Simulation summary

r2SCAN with spin–orbit coupling run on Cu₂InGaSe₄ (space group I4̄) (remark: The undoped crystal's own electrons and holes change the coefficient by 10 μV/K or more up to 10¹⁹ per cm³ at 600 K and up to 10²⁰ at 900 K, and the second set's often at heavier doping and lower temperature too. Those values, of which some even have their sign reversed, hang on the gap, and on giving electrons and holes the same relaxation time. r2SCAN usually makes a gap too narrow. HSE06 gives these bands a gap of 1.03 eV) finished: undoped conductivity over relaxation time (300 K) = 0.0071 ×10¹⁸ per Ω m s, undoped conductivity over relaxation time (600 K) = 0.27 ×10¹⁸ per Ω m s, undoped conductivity over relaxation time (900 K) = 1.1 ×10¹⁸ per Ω m s
HSE06 run on LiMoO₂(PO₄) (space group P2₁/c) finished: electronic permittivity = 3.03, refractive index = 1.74, birefringence = 0.152, reflectance below the gap = 0.073, electronic polarisability = 10.8 Å³ per formula unit
r2SCAN+rVV10 run on Ba3InS4Cl (space group I4/mcm) finished: rms displacement along one axis at 298 K (Ba) = 0.115 Å, rms displacement along one axis at 298 K (In) = 0.096 Å, rms displacement along one axis at 298 K (S) = 0.121 Å, rms displacement along one axis at 298 K (Cl) = 0.160 Å
r2SCAN run on CaMnSn (space group P4/nmm), at 600 K finished: lattice thermal conductivity within one 100 nm grain (a) = 1.9 W/(m K), lattice thermal conductivity within one 100 nm grain (b) = 1.9 W/(m K), lattice thermal conductivity within one 100 nm grain (c) = 1.2 W/(m K)
r2SCAN+rVV10 run on In2ThBr6 (space group C2/c) (remark: without LO-TO splitting) finished: highest zone-center phonon = 188 cm⁻¹
r2SCAN+U and HSE06 run on Rb₂Nb₆VCl₁₈ (space group R3̄) finished: highest polar longitudinal frequency = 350 cm-1
r2SCAN run on BaPdIn₆ (space group P4/mmm) finished: plasma energy = 5.1 eV, root mean square Fermi speed = 0.93 ×10⁶ m/s, coupling weighted logarithmic mean phonon energy = 8.7 meV, coupling weighted root mean square phonon energy = 11 meV, lambda times mean square phonon energy = 45 meV², phonon energy below which half of lambda lies = 9.1 meV
r2SCAN with spin–orbit coupling run on BaPt₂P₃ (space group P2₁/c), holes (remark: The undoped crystal's own electrons and holes change the coefficient by 10 μV/K or more up to 10¹⁸ per cm³ at 300 K, up to 10²⁰ at 600 K and up to 10²⁰ at 900 K, and the second set's often at heavier doping and lower temperature too. Those values hang on the gap, and on giving electrons and holes the same relaxation time. r2SCAN usually makes a gap too narrow. HSE06 gives these bands a gap of 0.46 eV) finished: Seebeck coefficient at 300 K (doping 1e+18 per cm³) = 261 μV/K, Seebeck coefficient at 300 K (doping 1e+19 per cm³) = 234 μV/K, Seebeck coefficient at 300 K (doping 1e+20 per cm³) = 126 μV/K, Seebeck coefficient at 300 K (doping 1e+21 per cm³) = 53 μV/K
r2SCAN and r2SCAN+rVV10 run on RbSmS₂ (space group R3̄m) finished: electronic permittivity = 4.54, ionic permittivity = 7.09, refractive index = 2.13, birefringence = 0.243, reflectance below the gap = 0.130, electronic polarisability = 14.6 Å³ per formula unit
r2SCAN run on Heusler Cu2ZrAl (space group Fm-3m) finished: phonon-limited resistivity at 300 K = 17.0 μΩ cm
HSE06 with spin–orbit coupling run on Na₂LiAlP₂ (space group Cmce), electrons finished: highest power factor over relaxation time (300 K) = 12 ×10¹⁰ W/(m K² s), highest power factor over relaxation time (600 K) = 25 ×10¹⁰ W/(m K² s), highest power factor over relaxation time (900 K) = 40 ×10¹⁰ W/(m K² s)
r2SCAN+rVV10 run on BaCuS₃ (space group P2₁), at 300 K finished: cubic forces at classical thermal displacements percent of harmonic = 25, four phonon percent of heat carrying phonons scattering = 8, tunnelling percent of conductivity = 5